{"compound": "dissociation step *CH2OH → *CH2 + *OH on the Al-terminated (001) facet of theta-phase CuAl2", "method": "r2SCAN+rVV10//rev-vdW-DF2", "remark": "the same calculation in rev-vdW-DF2 missed its lab check", "activation energy from the adsorbed reactant [eV]": 0.62}
{"compound": "amorphous Ta2O5 with 4.7 OH per nm²", "system": "reaction O-H* + Ru(EtCp)2 → O-Ru(EtCp)* + EtCpH (Ru(EtCp)2 = bis(ethylcyclopentadienyl)ruthenium) at a full inhibitor layer of (dimethylamino)trimethylsilane (bound by SiMe3(NMe2) + H* → SiC3H9* + C2H7N; 3.9 per nm²), 1.27 nm² cell, gas at 10 Pa", "method": "transition-state theory on optB88-vdW//r2SCAN+rVV10", "remark": "not checked against measurements; crowded by its periodic images; from a constrained structure, not a true saddle; one patch of a glass that a learned potential made; the final products' energy is unknown; the slab has a lower form; with estimated vibrations", "log10 of the net rate per site in s⁻¹ at 150 °C, ignoring competing reactions": -71.5, "log10 of the net rate per site in s⁻¹ at 250 °C, ignoring competing reactions": -58.3, "log10 of the net rate per site in s⁻¹ at 350 °C, ignoring competing reactions": -49.3}
{"compound": "a-InGaZnO (In:Ga:Zn = 2:2:1) with one O atom replaced by F", "system": "relative to half a molecule each of F2 and O2, electron chemical potential at the CBM, O site with original nearest neighbours Ga at 1.83, 1.87 Å and In at 2.19 Å", "method": "HISS", "remark": "a learned potential made the glass; not checked against measurements; one site in one model", "defect formation energy E^f[X^q] for q = +1 [eV]": -0.25, "defect formation energy E^f[X^q] for q = -1 [eV]": 0.47}
{"compound": "the aqueous cleavage of the Si-O bond of Si(CH3)(OH)2-OH (a cluster model of a low-k organosilicate) by H3PO4", "system": "3 further explicit waters, etchant at 1 mol/L, an alternative to the lowest path found, associative path", "method": "LC-ωPBE-D3(BJ)/SMD//B3LYP-D4", "remark": "this method missed its lab check", "effective activation Gibbs energy at 25 °C (maximum rise above the lowest preceding minimum, reactants included) [kJ mol⁻¹]": 80.1}
{"compound": "reaction cyclo[CH(SiH2)CHCHCHCH]* → (Cp)* + SiH2* on Si-terminated NbSi2(10-12)", "method": "harmonic transition-state theory on r2SCAN+rVV10//rev-vdW-DF2", "remark": "the same calculation in rev-vdW-DF2 missed its lab check on barriers", "log10 of the forward rate coefficient in s⁻¹ at 200 °C": 3.6, "log10 of the forward rate coefficient in s⁻¹ at 300 °C": 5.5, "log10 of the forward rate coefficient in s⁻¹ at 400 °C": 6.8, "log10 of the reverse rate constant in s⁻¹ at 300 °C, per site at unit coverages": 6.0}
{"compound": "HfMo2", "space_group": "Fd-3m", "method": "PBEsol + Boltzmann transport", "remark": "the same calculation in r2SCAN missed its lab check", "electron mean free path λ at 295 K, from the ρλ product and the phonon-limited resistivity [nm]": 9.78, "current-weighted electron MFP at 295 K [nm]": 10.7}
{"compound": "Si22C22O33H66 supercell representing low-k OSG (SiCOH) with one terminal methyl per Si", "system": "reaction Si-O + HCl → Si-Cl + H-O of one molecule with one Si-O bond, at one 1.64 Å bond picked for a low transition state, with the attacked Si bonded to O at 1.62, O at 1.64, O at 1.65 and C at 1.84 Å, and the leaving O to 2 Si at an angle of 127° to the bond", "method": "r2SCAN+rVV10", "remark": "the glass is a bond-switching model", "theoretical band gap at Γ of the host cell before the molecule is added [eV]": 5.89, "theoretical Eg(Γ) of the cell in the reactant complex [eV]": 5.98, "theoretical supercell bandgap at the Γ point in the transition state [eV]": 5.91, "theoretical Γ-point electronic gap of the cell in the reaction's final state [eV]": 5.81}
{"compound": "dissociation of adsorbed HCHO into HCO* and H* on Si-terminated CoSi2(111)", "method": "rev-vdW-DF2", "remark": "this method missed its lab check", "activation energy from the adsorbed reactant [eV]": 0.67, "ETS relative to the gas-phase reactant [eV]": -0.56}
{"compound": "α-quartz silicon(IV) oxide", "system": "vacancy–As complex (VO–AsSi), charge -1, atom: Si with 3 O at 1.65 to 1.68 Å and 1 As at 2.60 Å, 1.6 Å from the defect", "method": "r²SCAN", "QTAIM atomic charge of Si in the ground state [e]": 2.18, "Si Bader charge variation ΔQ with respect to the perfect lattice [e]": -1.05}
{"compound": "Si substituting for Ni at the coincidence interface of NiAl(110) with Ta-terminated WC-type TaN(0001)", "system": "one solute atom per 1.51 nm², matched at 13:20 surface cells, rotated by 16.1°, TaN strained by 1.5% and -0.6%", "method": "GGA-PBEsol", "remark": "the same calculation in r2SCAN missed its lab check; an idealized interface, with no sites tried inside the TaN; the conductor would break within itself first", "ΔW_sep per solute atom (Rice-Wang), solute on the NiAl fracture surface, negative for embrittlement [eV]": 0.04}
{"compound": "gallium monoarsenide", "space_group": "F-43m", "system": "ordered alloy with Sb substituting for 1 of 4 As atoms, electrically neutral P-43m cell of Ga4As3Sb, shear loading along [11-2] on (111), fully relaxed apart from the imposed shear", "method": "GGA-PBEsol", "remark": "not checked against measurements; earlier instabilities weren't tested", "ideal shear strength (first maximum of the true stress) [GPa]": 4.31, "critical engineering shear strain at the stress peak [%]": 24.5, "relative change in ideal shear strength τ_max vs. the pure host [%]": -14.4}
{"compound": "the reaction MoO2(C2H5)Br* → MoO2(C2H4)Br* + H* on Mo(110)", "method": "rev-vdW-DF2", "remark": "this method missed its lab check", "activation energy from the adsorbed reactant [eV]": 0.60}
{"compound": "4H-carborundum", "space_group": "P63mc", "system": "O–F complex (O(i)–F(C)), 4H polytype, charge 0, spin 1/2, on the quasi-cubic site of C, about Cs symmetry, nucleus: Si with 1 F at 1.77 Å and 3 C at 1.84 to 1.85 Å, with the most spin, mean of 2 alike", "method": "PBEsol on HSE06 geometries", "remark": "probably depends on the cell's size; the isotropic part lacks core polarization", "isotropic HFCC of ²⁹Si [MHz]": -41.8, "b(²⁹Si) (A∥ = a + 2b) [MHz]": -17.9}
{"compound": "low-density non-crystalline InGaZnO4 (mass density 5.53 g/cm³)", "system": "O atom (neighbours Ga at 1.94 Å (which has 3 O), Ga at 1.94 Å (4 O), Zn at 2.17 Å (4 O), In at 2.27 Å (4 O); 2.7 Å from the defect) at an O vacancy holding one H (charge +1; as H on metal; the missing O was bonded to 1 In and 2 Ga; nearest metals Ga at 1.8 Å, Ga at 1.8 Å, In at 2.2 Å, Zn at 3.4 Å and In at 3.4 Å)", "method": "r²SCAN", "remark": "such values missed their lab check; a learned potential made the glass", "¹⁷O quadrupole coupling constant (C_Q) [MHz]": -3.09, "ηQ": 0.60}
{"compound": "clean Ru(0001) surface", "system": "RuO4 adsorbed on a full inhibitor layer of trimethoxy(propyl)silane (bound by Si(nPr)(OMe)3 → SiC6H15O3* + ½ H2; 1.9 per nm²), less one molecule per cell,, supercell area of 1.57 nm²", "method": "r2SCAN+rVV10", "remark": "not checked against measurements", "energy change on adsorption of the intact molecule (negative if bound) [eV]": -4.78}
{"compound": "Cu2O", "space_group": "Pn-3m", "system": "interstitial N", "method": "r²SCAN", "remark": "the spin is unsure; a lower state may be missing; this charge state isn't settled", "local magnetic moment on the N atom in charge state +1, within its PAW sphere [Bohr magnetons]": 0.55, "local magnetic moment on the N atom in charge state 0, within its PAW sphere [Bohr magnetons]": 0.25, "local magnetic moment on the N atom in charge state -2, within its PAW sphere [Bohr magnetons]": 0.24}
{"compound": "beta-trisilicon tetranitride", "system": "O–C complex (ON–CSi), global-minimum configuration found for each charge state", "method": "r²SCAN", "remark": "its two charges lie on unlike sites or axes; not checked against measurements", "(0/-1) level relative to the valence band maximum [eV]": 3.31, "pressure coefficient of the (0/-1) transition level relative to the valence band maximum [meV/GPa]": 13, "pressure coefficient of the depth of the (0/-1) charge transition level below the conduction band edge [meV/GPa]": 1}
{"compound": "amorphous indium gallium zinc oxide with an atomic ratio of In:Ga:Zn = 1:3:2", "system": "O atom (neighbours Ga at 1.86 Å (which has 4 O), Ga at 1.92 Å (5 O), In at 2.13 Å (5 O)), defect-free, melt-quenched sample 7", "method": "LAK ΔSCF on r2SCAN geometries", "remark": "not checked against measurements; a learned potential made the glass", "XPS chemical shift ΔEb of the O 1s level relative to its mean in the defect-free film [eV]": 0.14}
{"compound": "loss of one Si atom from adsorbed SiSiSi to the Rh(111) surface, leaving Si2* and Si*", "method": "rev-vdW-DF2", "remark": "not checked against measurements; an adsorbate's atoms are at most weakly bonded to each other", "ΔE_rxn (species adsorbed separately) [eV]": -0.12}
{"compound": "wurtzite GaN alloyed with Ca and Zr at 16.7% and 16.7% of the cation sites, respectively", "system": "0 GPa, Ga32Ca8Zr8N48 quasirandom supercell, single configuration", "method": "r2SCAN+rVV10", "mean Bader charge on Ga atoms [e]": 1.63, "mean Bader charge on Ca atoms [e]": 1.45, "mean Bader charge on Zr atoms [e]": 2.27, "mean Bader charge on N atoms [e]": -1.70}
{"compound": "amorphous oxide of In and Zn in the atomic ratio 1:1", "system": "O atom (bonded to 2 In and 3 Zn; 3.60 Å from the defect) at interstitial H (charge -1; as a hydroxyl; nearest metals Zn at 2.0 Å, In at 2.4 Å, In at 2.7 Å, In at 2.7 Å and In at 3.0 Å)", "method": "r²SCAN", "remark": "such values missed their lab check; a learned potential made the glass; metals trap two of the electrons, and in HSE06 such forms are almost never as stable as charge +1", "¹⁷O quadrupole coupling constant (C_Q) [MHz]": 3.11, "ηQ": 0.37}
{"compound": "the gas-phase dissociative electron attachment e⁻ + Y(SiH3)Cl2 → Y(SiH3)Cl⁻ + Cl", "method": "r2SCAN-D4//ωB97X-D3(BJ)", "remark": "not checked against measurements", "thermochemical onset at 0 K [eV]": 3.97}
{"compound": "V_O near the interface of m-HfO2 (001) over amorphous SiO2", "system": "m-HfO2, 3.4 Å from interface 1, 3×Hf coordination", "method": "HSE", "remark": "one site in one model; this method missed its lab check", "isotropic hyperfine coupling constant A_iso of the 177Hf nucleus with the most spin density, charge state +1 [MHz]": 128.4}
{"compound": "copper", "space_group": "Fm-3m", "system": "freestanding 1.15-nm-diameter nanowire oriented along the [110] direction, longitudinal transport at 300 K, 23 atoms per period", "method": "RPBE on rescaled r2SCAN geometries", "remark": "not checked against measurements", "ballistic conductance [G₀]": 14.7, "conductance per unit cross-section in the ballistic limit [×10¹⁵ S/m²]": 1.04, "(G_bal/A)/(G_bal/A)_bulk": 0.926, "σ/σ_bulk (same constant τ)": 0.824}